First-principles data

formula, space group, case, theory, remark, result
Nb-Ni compound NbNi, "Pmma, orthorhombic", uniaxially strained by +2.4% along [001], r2SCAN meta-GGA, -, "density of states within about 0.2 eV of the Fermi level 1.015 states/eV per atom; mean Fermi velocity 3.135 10⁵ m/s; uniaxial stress, positive in tension 4.227 GPa"
F6MoSb, "P-3, trigonal", -, DFT-LDA, not the ground state, largest spin moment on one atom 2.248 μB
ordered In0.4Ga0.6As, "Cm, monoclinic", -, HSE06 hybrid DFT, -, volume 25.0 Å³ per atom
Gd2C (digadolinium carbide), "R-3m, rhombohedral", -, DFT (PBEsol), -, density of states within about 0.2 eV of the Fermi level 0.680 states/eV per atom; mean Fermi velocity 2.829 10⁵ m/s; spin polarisation near the Fermi level 1.89 %; shear modulus (Hill average) 24.23 GPa; Young's modulus (Hill average) 62.85 GPa; elastic constant C11 132.0 GPa